Q: What does r2SCAN+SOC give for the point defect Ni_Pd in In5PdZr (space group P4/mmm, tetragonal) (25% Ni)?
A: The density of states within about 0.4 eV of the Fermi level is 0.451 states/eV per atom.

Q: What does r²SCAN give for a K3F2Br(100) slab (space group Immm, orthorhombic) (10.7 Å film)?
A: The surface energy is 0.3 J/m².

Q: What does r2SCAN+D3(BJ)-ATM+SOC give for a neutral Ta interstitial in TiTa2VC3 (space group R3m) (28-atom cell)?
A: The density of states within about 0.4 eV of the Fermi level is 0.435 states/eV per atom.

Q: What does HISS give for the (010) facet of lapieite (NiCuSbS3) (11.1 Å film)?
A: The ionization potential is 6.0 eV.

Task: estimate the GGA-PBEsol result for Mn3P (space group I-4, tetragonal).
Answer: lattice constant a 8.779 Å, lattice constant c 4.367 Å, density 7.728 g/cm³, mean distance to the nearest neighbour 2.234 Å and shortest distance between two atoms 2.216 Å
As measured, Mn3P (I-4) has a = 9.16, c = 4.59 Å (Cr3P type) and a density of 6.7 g/cm³.

Q: What does r²SCAN give for a neutral O interstitial in Sc5As4Se (space group Immm) (30-atom cell, from the pure elements)?
A: The formation energy is -2.1 eV.

Task: estimate the AM05 result for a neutral vanadium antisite on the tellurium site in VCu3S2Te2 (space group Cmm2, orthorhombic) (32-atom cell, from the pure elements) (remark: doubtful: it includes the strain energy of another functional's geometry).
Answer: formation energy 4.9 eV

Task: estimate the rSCAN result for barium tetrathiophosphate (space group P-3m1, trigonal).
Answer: median energy of the optical transitions 6.939 eV

Q: What does rVV10 give for a sheet of LuH2Br (space group R-3m) (2 layers)?
A: The calculated smallest direct gap is 2.031 eV.

Q: What does GGA-PBEsol give for the point defect Co_Cu in TaCr3Cu2S8 (space group P2/m, monoclinic) (1 in 4) (remark: not the ground state; doubtful)?
A: The density of states within about 0.4 eV of the Fermi level is 0.400 states/eV per atom, the spin polarisation near the Fermi level is 28.60 %, the net spin moment of the cell is 15.67 μB and the largest spin moment on one atom is 2.515 μB.

Task: estimate the HSE result for a SnNiY(10-10) slab (space group P-62m, hexagonal) (12.5 Å film).
Answer: work function 3.2 eV

Task: estimate the HSE result for MoCu2O5 (space group C2/m, monoclinic).
Answer: calculated band gap 2.7 eV

Task: estimate the HSE result for an In2ScN3(010) slab (space group Immm, orthorhombic) (9.3 Å film).
Answer: surface energy 0.9 J/m²

Task: estimate the PET-OMat-S+D3(BJ) (machine-learned potential) result for In substituting for Ca (8-fold site) in Ca4IrO6 (space group R-3c) (1 in 16).
Answer: substitution energy 3.8 eV

Task: estimate the PET-OMat-S (machine-learned potential) result for an anti-PbCl2-type caesium sulphide(010) slab (13.2 Å film).
Answer: surface energy 0.2 J/m²

Task: estimate the OFR2 result for RhZnSn (space group F-43m) (remark: doubtful: it includes the strain energy of another functional's geometry).
Answer: formation energy -0.3 eV per atom

Q: What does r²SCAN give for an Al2Ni3Co2(100) slab (space group C2/m, monoclinic) (11.2 Å film) (remark: doubtful: it includes the strain energy of another functional's geometry)?
A: The surface energy is 2.3 J/m².

Q: What does r²SCAN give for Bi substituting for S (site 1 of 3) in Cs2Ag2ZrS3Se (space group P1) (1 in 12)?
A: The net spin moment of the cell is 1 μB and the largest spin moment on one atom is 0.325 μB.

Task: estimate the r²SCAN result for an InCuPd2Sc4(10-10) slab (space group R-3m, rhombohedral) (6.8 Å film).
Answer: mean distance to the nearest neighbour 2.713 Å, distance between the film's outermost nuclei 5.563 Å and shortest distance between two atoms 2.504 Å

Q: What does SOGGA give for a Pd6Ca2Ge3(10-10) slab (space group P-62m, hexagonal) (6.3 Å film)?
A: The work function is 3.4 eV.

Q: What does GGA-PBEsol give for Fe6Ga4Si5Ge3 (space group Amm2)?
A: The density of states within about 0.4 eV of the Fermi level is 0.390 states/eV per atom and the energy of mixing from Fe3Ga2Si4 and Fe3Ga2Ge4 in the Cmcm structure is 10.09 meV/atom.

Task: estimate the DFT-LDA result for the point defect Se_Sb (site 1 of 2) in Sn2Zn2AsSb3 (space group C2, monoclinic) (1 in 12) (remark: doubtful: it includes the strain energy of another functional's geometry).
Answer: substitution energy -0.2 eV

Q: What does r²SCAN give for the neutral point defect Mo_Rh in RhIrMo2 (space group Pmm2, orthorhombic) (32-atom cell)?
A: The mean outward shift of the defect site's first shell of neighbours is 0.016 Å and the largest shift of a host atom is 0.041 Å.

Task: estimate the HSE result for the point defect P_N (site 4 of 8) in GaSc6YN8 (space group Pmm2, orthorhombic) (1 in 16).
Answer: calculated widest gap near the Fermi level 0.703 eV and calculated gap between filled and empty levels 0.703 eV